Relaxed structures from a DFT study of Se on N's site at the threading mixed (a+c) dislocation in AlN (P63mc)

They can include metastable forms and reference structures, such as a clean host or a free molecule. Learned potentials proposed many of the starting structures, and made any amorphous part.

The defect in the dipole's cell (Al336N335Se, net moment 1 μB), relaxed in r2SCAN:
672
Lattice="18.421 -18.8895 1.8583 18.7425 18.8895 -2.6399 0 0 9.9566" pbc="T T T"
N 13.565 11.754 -1.614
N 22.913 11.655 -1.533
Al 27.49 7.234 -1.418
N 16.736 11.74 -1.422
N 19.858 11.693 -1.398
Al 25.946 9.854 -1.269
N 21.601 14.375 -1.254
N 18.547 14.412 -1.194
N 15.415 14.512 -1.241
Al 26.064 4.583 -1.068
Al 24.438 7.21 -1.087
Al 13.523 9.9 -1.109
Al 15.121 7.19 -0.977
Al 22.887 9.872 -0.992
Al 24.478 12.521 -1.008
Al 23.026 4.528 -0.859
Al 18.266 7.211 -0.871
Al 21.371 7.203 -0.909
Al 16.675 9.915 -0.906
Al 19.804 9.892 -0.871
Al 15.189 12.663 -0.855
N 20.423 17.103 -0.945
N 17.347 17.17 -0.923
Al 27.879 2.029 -0.815
Al 16.831 4.512 -0.792
Al 19.951 4.52 -0.774
Al 21.432 12.57 -0.799
Al 31.391 1.231 -0.692
Al 24.809 1.874 -0.714
Al 18.337 12.598 -0.749
Al 34.504 0.998 -0.632
Al 18.662 1.822 -0.588
Al 21.741 1.827 -0.626
Al 17.062 15.346 -0.544
Al 20.128 15.289 -0.538
N 31.876 4.677 -0.309
Al 18.94 18.019 -0.241
Se 30.471 -4.102 -0.145
Al 9.444 0.456 -0.063
Al 33.412 3.7 -0.096
Al 28.232 -3.268 -0.048
N 7.102 4.42 -0.003
Al 6.562 0.783 0.068
Al 3.509 0.872 0.08
Al 13.174 -3.684 0.233
N 28.985 4.643 0.312
N 8.839 7.109 0.319
Al 5.436 3.541 0.4
N 10.379 4.274 0.494
N 27.442 7.25 0.461
N 10.415 9.939 0.494
N 8.73 -4.67 0.64
Al 8.624 3.436 0.615
N 25.905 9.882 0.615
Al 11.77 -6.378 0.708
Al 30.359 -6.316 0.714
Al 30.556 3.872 0.721
Al 7.196 6.212 0.711
N 11.968 7.118 0.679
N 7.184 -7.279 0.796
N 26.047 4.566 0.813
N 24.415 7.214 0.799
N 13.548 9.913 0.804
Al 29.021 6.399 0.877
N 15.136 7.178 0.934
N 22.861 9.889 0.899
N 24.428 12.562 0.878
Al 10.261 -9.026 0.973
Al 10.282 -3.876 1.005
N 32.699 -1.53 0.973
N 13.674 4.412 0.975
N 23.029 4.518 1.032
N 18.273 7.205 1.032
N 21.366 7.203 0.986
Al 27.478 9.005 1.037
N 16.682 9.916 1.003
N 19.793 9.903 1.028
N 27.918 1.966 1.071
N 16.85 4.491 1.114
N 19.964 4.508 1.125
Al 10.363 6.127 1.061
N 21.397 12.599 1.097
N 15.209 12.669 1.055
Al 8.754 -6.418 1.207
N 5.846 -4.578 1.18
N 31.411 1.394 1.207
N 24.825 1.854 1.182
Al 11.947 8.971 1.232
N 18.321 12.621 1.154
Al 32.483 -3.311 1.329
N 29.53 -0.525 1.283
N 34.514 1.061 1.275
N 12.495 1.616 1.333
N 15.593 1.765 1.313
N 18.681 1.804 1.313
N 21.759 1.811 1.272
Al 25.984 6.35 1.296
N 26.563 -0.754 1.408
Al 27.62 3.755 1.361
Al 13.559 6.254 1.438
Al 24.418 8.985 1.372
Al 13.605 11.726 1.43
N 20.076 15.328 1.357
N 17.013 15.375 1.351
N 7.807 -1.969 1.507
N 20.481 -0.9 1.505
N 23.54 -0.882 1.466
Al 12.154 3.442 1.549
Al 22.929 6.312 1.538
Al 15.104 8.997 1.498
N 4.75 -1.833 1.623
N 11.317 -1.33 1.635
N 14.338 -0.993 1.633
N 17.413 -0.915 1.557
Al 34.316 -0.76 1.648
Al 24.6 3.653 1.615
Al 16.723 6.305 1.612
Al 19.843 6.31 1.639
Al 18.242 9.005 1.608
Al 21.346 8.989 1.566
Al 22.931 11.65 1.556
N 22.329 -14.386 1.72
N 19.212 -14.338 1.733
Al 7.403 -3.751 1.74
N 19.203 -3.611 1.734
N 22.265 -3.611 1.693
N 25.31 -3.582 1.704
N 28.206 -3.297 1.745
Al 31.298 -0.509 1.73
Al 15.315 3.582 1.723
Al 21.538 3.618 1.737
Al 16.742 11.711 1.657
Al 19.86 11.682 1.683
N 18.894 18.059 1.656
N 9.415 0.489 1.799
Al 26.425 1.048 1.823
Al 18.443 3.614 1.773
N 33.386 3.786 1.776
Al 15.433 14.447 1.818
Al 21.587 14.356 1.831
N 16.153 -14.275 1.885
N 20.931 -11.689 1.873
N 24.08 -11.734 1.935
N 22.54 -9.025 1.926
N 17.83 -6.311 1.95
N 20.918 -6.32 1.857
N 24.035 -6.324 1.886
N 16.154 -3.633 1.854
Al 23.339 0.933 1.899
Al 29.556 1.376 1.865
Al 18.521 14.396 1.878
Al 18.854 -17.972 1.965
N 17.834 -11.649 1.97
N 19.423 -8.997 1.951
Al 4.427 -3.643 2.002
N 6.57 0.822 1.957
Al 14.117 0.835 2.011
N 3.527 0.901 1.978
Al 17.18 0.9 1.984
Al 20.257 0.912 1.954
Al 33.034 2.004 2.029
N 16.339 -8.983 2.125
N 25.689 -9.025 2.054
N 27.195 -6.248 2.065
N 13.147 -3.758 2.099
Al 22.051 -1.793 2.144
Al 25.13 -1.745 2.11
Al 28.172 -1.54 2.082
Al 20.398 17.079 2.132
Al 20.737 -15.294 2.223
N 14.77 -11.611 2.242
N 14.773 -6.344 2.178
Al 18.985 -1.8 2.19
Al 11.173 0.524 2.183
Al 17.327 17.132 2.157
Al 17.668 -15.256 2.301
Al 15.928 -1.824 2.276
Al 9.491 -1.486 2.341
Al 6.361 -1.014 2.293
N 5.459 3.576 2.307
Al 22.473 -12.616 2.429
N 13.268 -8.977 2.444
Al 17.714 -4.509 2.441
Al 20.762 -4.509 2.353
Al 23.833 -4.498 2.351
Al 26.945 -4.384 2.423
Al 12.892 -1.97 2.396
Al 3.269 -0.92 2.357
Al 19.373 -12.583 2.453
Al 20.975 -9.906 2.507
Al 19.389 -7.205 2.512
Al 22.483 -7.218 2.476
N 8.642 3.444 2.506
N 30.417 3.719 2.491
Al 16.317 -12.541 2.64
Al 17.895 -9.884 2.614
Al 24.098 -9.928 2.553
Al 25.628 -7.19 2.576
N 11.718 -6.345 2.586
N 30.482 -6.121 2.648
Al 14.708 -4.556 2.648
N 7.223 6.229 2.62
N 11.729 -11.6 2.66
Al 16.337 -7.208 2.685
Al 8.199 1.598 2.662
Al 5.121 1.746 2.67
Al 2.041 1.805 2.675
Al 27.242 -9.937 2.764
N 10.153 -3.659 2.775
Al 31.961 4.61 2.805
N 28.959 6.364 2.757
Al 14.839 -9.86 2.875
N 10.21 -8.998 2.854
Al 28.793 -7.089 2.916
N 27.43 8.98 2.92
Al 13.298 -12.487 3.033
Al 13.296 -7.214 3.007
N 10.417 6.127 2.983
N 8.698 -6.362 3.085
Al 11.707 -4.559 3.105
Al 7.101 4.378 3.059
N 32.326 -3.417 3.179
N 27.522 3.678 3.228
N 25.931 6.316 3.182
N 11.98 8.956 3.151
Al 11.792 -9.859 3.261
N 13.587 6.24 3.349
N 24.381 8.968 3.26
N 13.662 11.675 3.333
N 12.137 3.451 3.441
Al 29.09 4.62 3.43
N 22.891 6.287 3.431
Al 8.803 7.087 3.376
N 15.133 8.98 3.409
N 22.916 11.655 3.445
Al 10.27 -7.253 3.451
N 34.273 -0.75 3.534
N 24.54 3.61 3.507
N 16.723 6.288 3.517
N 19.822 6.293 3.538
N 18.243 9.002 3.51
N 21.328 8.981 3.46
Al 10.372 9.895 3.547
Al 30.737 -4.35 3.626
N 7.301 -3.663 3.604
N 31.297 -0.545 3.601
N 15.295 3.561 3.63
N 21.494 3.586 3.636
Al 10.414 4.295 3.576
Al 27.49 7.235 3.56
N 16.761 11.723 3.564
N 19.866 11.691 3.581
N 26.388 0.995 3.727
N 18.413 3.587 3.676
Al 11.948 7.117 3.738
Al 25.946 9.854 3.709
N 21.607 14.375 3.723
N 15.52 14.477 3.702
Al 8.851 -4.627 3.759
N 23.295 0.895 3.8
N 29.523 1.316 3.758
N 18.563 14.415 3.778
N 18.87 -17.94 3.867
Al 7.233 -7.261 3.894
N 4.358 -3.595 3.892
N 14.091 0.8 3.906
N 17.145 0.866 3.883
N 20.216 0.878 3.855
N 33.026 2.041 3.911
Al 26.065 4.583 3.912
Al 24.438 7.21 3.891
Al 13.546 9.872 3.889
N 22.017 -1.828 4.045
N 25.102 -1.781 4.018
N 28.16 -1.578 3.981
Al 32.674 -1.614 4.031
Al 13.651 4.45 4.037
Al 15.128 7.178 4.006
Al 22.888 9.872 3.986
Al 24.48 12.522 3.97
N 20.424 17.104 4.033
N 20.754 -15.266 4.126
N 18.946 -1.835 4.089
N 11.154 0.555 4.057
Al 23.026 4.528 4.12
Al 18.269 7.207 4.108
Al 21.372 7.203 4.07
Al 16.684 9.905 4.077
Al 19.806 9.891 4.108
Al 15.212 12.651 4.128
N 17.347 17.16 4.061
N 17.673 -15.219 4.196
N 15.887 -1.865 4.171
N 9.434 -1.378 4.241
N 6.303 -0.958 4.194
Al 27.88 2.033 4.167
Al 16.833 4.508 4.187
Al 19.952 4.519 4.205
Al 18.347 12.6 4.228
Al 21.435 12.571 4.179
N 19.372 -12.561 4.348
N 22.486 -12.593 4.331
Al 5.859 -4.599 4.279
N 17.672 -4.539 4.333
N 20.737 -4.534 4.251
N 23.834 -4.523 4.258
N 26.956 -4.448 4.342
N 12.873 -2.026 4.274
N 3.215 -0.873 4.256
Al 31.396 1.238 4.291
Al 24.811 1.874 4.267
N 20.97 -9.898 4.406
N 19.364 -7.214 4.408
N 22.476 -7.225 4.379
Al 29.562 -0.493 4.395
Al 34.502 0.991 4.351
Al 12.497 1.68 4.405
Al 15.578 1.794 4.389
Al 18.663 1.821 4.391
Al 21.742 1.827 4.352
Al 20.134 15.289 4.44
N 16.301 -12.515 4.526
N 17.873 -9.876 4.505
N 24.109 -9.924 4.461
N 25.641 -7.209 4.49
N 14.646 -4.592 4.531
Al 23.533 -0.864 4.543
Al 26.57 -0.745 4.51
Al 17.078 15.335 4.462
Al 17.383 -17.027 4.588
N 16.293 -7.221 4.573
Al 7.752 -2.044 4.608
Al 17.399 -0.892 4.636
Al 20.467 -0.883 4.585
N 8.149 1.665 4.552
N 1.999 1.847 4.574
N 5.081 1.794 4.569
N 27.27 -9.953 4.678
Al 28.407 -3.333 4.721
Al 4.719 -1.865 4.701
Al 11.289 -1.211 4.731
Al 14.327 -0.951 4.71
N 31.875 4.675 4.67
Al 18.938 18.018 4.738
Al 19.248 -14.37 4.816
Al 22.348 -14.415 4.794
N 14.8 -9.865 4.76
N 28.842 -7.131 4.815
Al 19.197 -3.594 4.815
Al 22.263 -3.592 4.772
Al 25.342 -3.544 4.789
N 13.253 -12.499 4.911
N 13.238 -7.242 4.89
Al 20.911 -6.306 4.934
Al 16.156 -3.608 4.941
Al 9.444 0.455 4.915
Al 33.413 3.699 4.882
Al 16.212 -14.312 4.978
Al 20.944 -11.7 4.951
Al 24.071 -11.747 5.004
Al 19.433 -8.993 5.033
Al 22.533 -9.019 5.001
Al 17.836 -6.298 5.034
Al 24.021 -6.305 4.954
N 11.621 -4.639 4.971
Al 6.561 0.782 5.046
N 7.099 4.416 4.974
Al 17.868 -11.663 5.057
N 11.743 -9.881 5.142
Al 25.663 -9.025 5.122
Al 27.165 -6.237 5.129
Al 3.508 0.871 5.058
Al 16.367 -8.982 5.214
Al 13.175 -3.684 5.212
Al 14.825 -11.632 5.337
N 10.21 -7.284 5.329
Al 14.795 -6.325 5.273
N 28.981 4.639 5.292
N 8.831 7.094 5.293
Al 5.434 3.539 5.378
N 27.441 7.249 5.44
Al 13.312 -8.99 5.539
N 30.965 -4.466 5.52
N 10.378 4.27 5.471
N 10.387 9.885 5.461
Al 30.488 -6.36 5.607
N 8.731 -4.67 5.618
Al 8.622 3.434 5.592
N 25.905 9.881 5.593
Al 11.77 -6.378 5.686
Al 30.553 3.873 5.701
Al 7.191 6.205 5.689
N 11.967 7.112 5.656
Al 11.789 -11.628 5.76
N 7.185 -7.278 5.774
N 26.05 4.559 5.793
N 24.416 7.212 5.778
N 13.532 9.927 5.803
N 32.685 -1.559 5.897
Al 29.019 6.397 5.855
N 15.133 7.182 5.916
N 22.861 9.888 5.878
N 24.428 12.561 5.857
Al 10.261 -9.025 5.952
Al 10.283 -3.876 5.983
N 13.674 4.411 5.953
N 23.033 4.514 6.012
Al 10.361 6.121 6.038
N 18.273 7.206 6.011
N 21.367 7.202 5.965
Al 27.478 9.003 6.016
N 16.678 9.92 5.983
N 19.792 9.901 6.007
N 15.168 12.677 6.041
N 27.928 1.948 6.054
N 16.85 4.492 6.094
N 19.965 4.508 6.104
N 18.315 12.618 6.132
N 21.396 12.597 6.076
Al 8.755 -6.418 6.185
N 5.848 -4.578 6.158
Al 32.504 -3.417 6.231
N 31.417 1.37 6.19
N 24.839 1.837 6.164
Al 11.936 8.963 6.21
N 29.559 -0.561 6.271
N 34.511 1.043 6.253
N 12.496 1.615 6.312
N 15.594 1.765 6.292
N 18.683 1.804 6.291
N 21.763 1.81 6.251
Al 27.622 3.742 6.343
Al 25.985 6.346 6.274
N 20.085 15.326 6.338
N 23.555 -0.887 6.442
N 26.604 -0.813 6.399
Al 13.558 6.254 6.417
Al 24.418 8.983 6.351
Al 13.516 11.785 6.41
N 17.043 15.365 6.363
N 17.341 -16.991 6.485
N 7.807 -1.969 6.486
N 17.415 -0.915 6.535
N 20.487 -0.9 6.484
Al 12.153 3.442 6.527
Al 22.93 6.309 6.516
Al 15.094 9.011 6.475
Al 21.345 8.988 6.544
Al 22.93 11.649 6.535
N 4.75 -1.833 6.601
N 11.317 -1.33 6.613
N 14.34 -0.993 6.611
Al 34.295 -0.792 6.627
Al 24.605 3.644 6.594
Al 16.721 6.309 6.591
Al 19.843 6.311 6.617
Al 18.237 9.009 6.586
Al 16.717 11.724 6.624
N 18.901 18.062 6.633
N 22.328 -14.387 6.698
N 19.211 -14.339 6.711
Al 7.405 -3.75 6.718
N 19.211 -3.61 6.712
N 22.288 -3.609 6.672
N 25.386 -3.576 6.691
N 28.522 -3.475 6.682
Al 31.325 -0.546 6.724
Al 15.315 3.582 6.701
Al 21.539 3.616 6.716
Al 19.855 11.681 6.66
N 20.92 -6.318 6.835
N 16.157 -3.633 6.833
N 9.415 0.489 6.777
Al 26.443 1.018 6.802
Al 29.567 1.352 6.846
Al 18.444 3.614 6.751
N 33.388 3.778 6.753
Al 21.591 14.355 6.81
Al 15.388 14.493 6.778
Al 18.853 -17.973 6.944
N 16.153 -14.275 6.864
N 20.93 -11.688 6.851
N 24.077 -11.737 6.913
N 17.834 -11.649 6.949
N 19.423 -8.995 6.929
N 22.539 -9.023 6.904
N 17.831 -6.31 6.928
N 24.039 -6.322 6.86
N 6.57 0.823 6.936
Al 20.259 0.912 6.933
Al 23.344 0.929 6.877
Al 18.533 14.389 6.862
N 25.682 -9.031 7.033
N 27.185 -6.274 7.035
Al 4.43 -3.642 6.98
Al 28.226 -1.614 7.026
Al 14.118 0.835 6.989
N 3.527 0.901 6.956
Al 17.181 0.9 6.962
Al 33.036 1.994 7.008
N 16.339 -8.983 7.103
N 13.148 -3.758 7.077
Al 22.059 -1.792 7.123
Al 25.135 -1.746 7.102
Al 17.332 17.136 7.127
Al 20.401 17.078 7.109
Al 20.736 -15.295 7.202
N 14.769 -11.612 7.221
N 14.774 -6.344 7.157
Al 30.163 -4.367 7.249
Al 18.988 -1.8 7.169
Al 11.173 0.524 7.161
Al 17.667 -15.257 7.28
Al 20.774 -4.507 7.33
Al 23.864 -4.496 7.323
Al 15.93 -1.824 7.254
Al 9.491 -1.485 7.319
Al 6.361 -1.014 7.271
Al 3.269 -0.92 7.336
N 5.458 3.576 7.285
Al 19.372 -12.583 7.431
Al 22.471 -12.617 7.407
N 13.268 -8.978 7.422
Al 17.718 -4.508 7.419
Al 26.993 -4.415 7.381
Al 12.892 -1.97 7.374
Al 20.974 -9.906 7.485
Al 24.093 -9.932 7.532
Al 19.39 -7.203 7.491
Al 22.484 -7.214 7.453
N 30.34 -6.283 7.467
N 8.64 3.443 7.484
N 30.419 3.714 7.47
Al 16.317 -12.542 7.618
N 11.728 -11.602 7.639
Al 17.895 -9.884 7.592
Al 25.617 -7.197 7.556
N 11.718 -6.346 7.564
Al 14.71 -4.555 7.626
Al 8.198 1.599 7.64
Al 5.121 1.746 7.649
N 7.221 6.227 7.598
Al 27.227 -9.963 7.742
Al 16.337 -7.207 7.663
Al 2.04 1.805 7.654
N 28.96 6.363 7.735
N 10.21 -8.999 7.832
N 10.153 -3.659 7.753
Al 31.964 4.605 7.783
Al 14.839 -9.86 7.853
Al 28.753 -7.172 7.867
N 27.43 8.979 7.898
Al 13.298 -12.488 8.012
Al 13.296 -7.215 7.985
N 32.505 -3.283 8.04
Al 7.101 4.377 8.038
N 10.415 6.126 7.961
N 8.698 -6.362 8.064
Al 11.708 -4.559 8.083
N 11.968 8.955 8.129
Al 11.791 -9.86 8.24
N 27.523 3.676 8.207
N 25.931 6.316 8.16
N 24.38 8.968 8.238
N 13.584 6.243 8.327
Al 10.27 -7.254 8.429
N 12.137 3.451 8.42
Al 29.092 4.618 8.408
N 22.89 6.287 8.409
Al 8.801 7.085 8.357
N 15.117 9.004 8.383
N 21.326 8.983 8.439
N 34.283 -0.731 8.52
N 24.54 3.609 8.483
N 16.718 6.296 8.495
N 19.819 6.296 8.517
N 18.236 9.009 8.489
Al 10.361 9.889 8.533
N 7.302 -3.663 8.583
N 31.309 -0.553 8.605
N 15.294 3.563 8.608
N 21.493 3.587 8.614
Al 10.414 4.296 8.555
Al 8.852 -4.628 8.737
N 26.387 0.99 8.697
N 29.515 1.297 8.73
N 18.411 3.59 8.654
Al 11.946 7.119 8.717
N 18.869 -17.941 8.845
N 20.215 0.878 8.833
N 23.294 0.893 8.778
Al 7.233 -7.262 8.873
N 4.361 -3.595 8.87
N 28.149 -1.625 8.913
N 14.091 0.801 8.884
N 17.145 0.866 8.861
N 33.023 2.043 8.89
N 22.014 -1.828 9.023
N 25.093 -1.784 9.001
Al 32.696 -1.649 8.984
N 11.154 0.555 9.035
Al 13.651 4.452 9.015
N 20.753 -15.267 9.104
N 15.887 -1.864 9.149
N 18.944 -1.835 9.066
N 17.672 -15.224 9.173
N 20.734 -4.535 9.227
N 23.823 -4.53 9.222
N 9.434 -1.378 9.219
N 6.304 -0.958 9.173
N 3.218 -0.872 9.235
N 19.371 -12.562 9.327
N 22.485 -12.594 9.31
Al 5.861 -4.6 9.258
N 17.671 -4.539 9.311
N 26.946 -4.453 9.278
N 12.873 -2.026 9.252
N 20.968 -9.899 9.384
N 24.107 -9.925 9.44
N 19.362 -7.215 9.386
N 22.473 -7.226 9.357
Al 29.552 -0.517 9.363
Al 12.498 1.681 9.383
Al 15.578 1.795 9.367
N 16.301 -12.517 9.504
N 17.873 -9.877 9.484
N 25.634 -7.208 9.471
N 14.645 -4.592 9.509
Al 23.528 -0.863 9.528
Al 26.568 -0.742 9.479
N 8.149 1.666 9.531
N 5.082 1.795 9.547
Al 17.379 -17.035 9.565
N 16.292 -7.222 9.551
Al 7.753 -2.044 9.586
Al 17.398 -0.891 9.614
Al 20.465 -0.883 9.563
N 2 1.848 9.553
N 27.261 -9.962 9.66
N 14.8 -9.866 9.739
Al 22.257 -3.594 9.749
Al 4.721 -1.865 9.679
Al 11.289 -1.211 9.709
Al 14.326 -0.951 9.688
Al 19.247 -14.372 9.794
Al 22.348 -14.415 9.773
N 28.808 -7.166 9.805
Al 19.195 -3.595 9.793
Al 25.32 -3.555 9.766
N 13.254 -12.503 9.889
Al 20.943 -11.701 9.93
N 13.238 -7.242 9.868
Al 20.909 -6.306 9.912
Al 24.015 -6.305 9.936
N 11.62 -4.639 9.949
Al 16.155 -3.608 9.919
Al 16.211 -14.315 9.956
Al 17.868 -11.664 10.035
Al 24.071 -11.747 9.983
Al 19.432 -8.994 10.011
Al 22.531 -9.02 9.979
Al 17.835 -6.298 10.012
N 11.743 -9.882 10.12
Al 25.661 -9.025 10.101
Al 27.159 -6.23 10.112
Al 16.366 -8.982 10.192
Al 14.825 -11.634 10.315
N 10.21 -7.284 10.308
Al 14.794 -6.325 10.252
Al 13.312 -8.99 10.517
Al 11.789 -11.63 10.737
N 17.345 -16.987 11.462
